{"compound": "orthorhombic Ba2Lu2S5", "space_group": "Ima2, orthorhombic", "method": "GGA-PBEsol", "electron effective mass [m_e]": 0.40}
{"compound": "alpha-tin(II) selenide", "method": "LDA (VWN)", "electron effective mass [m_e]": 0.20}
{"compound": "tetragonal Sr4Zr3O10", "space_group": "I4/mmm, tetragonal", "system": "+3% uniaxial strain along [100], other dimensions held", "method": "r²SCAN", "electron effective mass [m_e]": 0.55}
{"compound": "Rb3Cs3Cd6AsP5", "space_group": "P31m", "method": "MS0", "electron effective mass [m_e]": 0.06}
{"compound": "rhombohedral SrCaS2O8", "space_group": "R-3, rhombohedral", "method": "GGA-PBEsol", "electron effective mass [m_e]": 0.49}
{"compound": "orthorhombic Li2HgGeS2Se2", "space_group": "Fmm2, orthorhombic", "method": "GLLB-SC", "electron effective mass [m_e]": 0.21}
{"compound": "cubic perovskite lanthanum gallium oxide", "method": "HSE", "electron effective mass [m_e]": 0.47}
{"compound": "tetragonal RbBrF", "space_group": "I4/mmm, tetragonal", "method": "TM", "electron effective mass [m_e]": 1.06}
{"compound": "triclinic C12H16NiO2S8", "space_group": "P-1, triclinic", "method": "r²SCAN", "electron effective mass [m_e]": 2.46}
{"compound": "triclinic Sc2Si4O11", "space_group": "P-1, triclinic", "method": "HSE06+D3", "electron effective mass [m_e]": 1.18}
{"compound": "tetragonal Ga2S2Te", "space_group": "I41md, tetragonal", "method": "EV93", "remark": "doubtful", "electron effective mass [m_e]": 0.51}
{"compound": "B6As5Sb", "space_group": "Cm", "system": "-1% biaxial strain in the (001) plane", "method": "GFN1-xTB (tight binding)", "electron effective mass [m_e]": 0.33}
{"compound": "orthorhombic hafnium germanate", "space_group": "Cmmm, orthorhombic", "method": "r²SCAN", "electron effective mass [m_e]": 0.36}
{"compound": "tetragonal AsGaO3", "space_group": "P4mm, tetragonal", "method": "HSE06+D3", "electron effective mass [m_e]": 0.33}
{"compound": "tetragonal CsLi2I3", "space_group": "P-4m2, tetragonal", "method": "r²SCAN+SOC", "electron effective mass [m_e]": 0.35}
{"compound": "Si3Ge5O16", "space_group": "P1", "method": "HSE", "electron effective mass [m_e]": 0.45}
{"compound": "C4H3Cl2NS", "space_group": "P21/c", "method": "rVV10", "electron effective mass [m_e]": 1.74}
{"compound": "LiSnNO", "space_group": "Pmmn", "system": "on the lattice of LiTiNO", "method": "GGA-PBEsol", "electron effective mass [m_e]": 0.33}
{"compound": "monoclinic Mg2CdZnTe4", "space_group": "Cm, monoclinic", "system": "-1.5% uniaxial strain along [001]", "method": "HSE", "electron effective mass [m_e]": 0.16}
{"compound": "tetragonal Cs2N3I", "space_group": "P4/mbm, tetragonal", "method": "HSE", "remark": "doubtful", "electron effective mass [m_e]": 0.69}
{"compound": "trigonal Mg2CdZnO4", "space_group": "P3m1, trigonal", "method": "rSCAN", "electron effective mass [m_e]": 0.30}
{"compound": "monoclinic C2H8FN4O4P", "space_group": "Cc, monoclinic", "system": "-1% uniaxial strain along [001]", "method": "r²SCAN+rVV10", "remark": "doubtful", "electron effective mass [m_e]": 3.29}
{"compound": "rhombohedral Mg2AlBiO6", "space_group": "R3, rhombohedral", "system": "-0.8% biaxial strain in the (0001) plane", "method": "r²SCAN", "electron effective mass [m_e]": 0.44}
{"compound": "rhombohedral Y2NiZnO6", "space_group": "R-3, rhombohedral", "system": "on the lattice of Y2PdZnO6", "method": "r²SCAN", "electron effective mass [m_e]": 2.26}
{"compound": "trigonal BeHg5Te6", "space_group": "P3m1, trigonal", "method": "TASK", "remark": "doubtful: the gap is so narrow that the bands may be inverted", "electron effective mass [m_e]": 0.03}
{"compound": "BaHfBi2O8", "space_group": "C2/m", "method": "GGA-PBEsol", "remark": "doubtful: two programs disagree under PBEsol", "electron effective mass [m_e]": 0.25}
{"compound": "orthorhombic Na2HgBr4", "space_group": "Cmmm, orthorhombic", "method": "BEEF-vdW", "electron effective mass [m_e]": 0.43}
{"compound": "MgLa2GeO6", "space_group": "R-3", "system": "-3% biaxial strain in the (0001) plane, other dimensions held", "method": "HSE", "electron effective mass [m_e]": 0.83}
{"compound": "trigonal AGS", "space_group": "P3m1, trigonal", "method": "SCAN+rVV10", "remark": "doubtful: the cells may differ in a second way, such as a distortion that only some of them made, so their differences needn't come from the stated change", "electron effective mass [m_e]": 0.32}
{"compound": "orthorhombic CClN", "space_group": "Pmmn, orthorhombic", "system": "at 4.5 GPa", "method": "mBEEF", "electron effective mass [m_e]": 0.82}
{"compound": "C22H18N4O6S2", "space_group": "P21/c", "method": "r²SCAN+D3(BJ)-ATM", "remark": "doubtful", "electron effective mass [m_e]": 4.66}
{"compound": "tetragonal Pb4MgS5", "space_group": "I4, tetragonal", "method": "HSE", "electron effective mass [m_e]": 0.25}